DFT results

Compound; System; Functional; Remark; Quadrupole coupling C_Q of ¹¹⁵In [MHz]; Field-gradient asymmetry η
am-InGaZnO4; "In atom (bonded to 5 O; 2.22 Å from the defect) at an O vacancy (charge +2; the missing O was bonded to 3 In; nearest metals In at 2.1 Å, In at 2.2 Å, In at 2.2 Å, Zn at 3.0 Å and In at 3.2 Å)"; DFT-r2SCAN; "such values missed their lab check, which had only other elements; a learned potential made the glass; the sign means little, as η is near 1"; 231; 0.92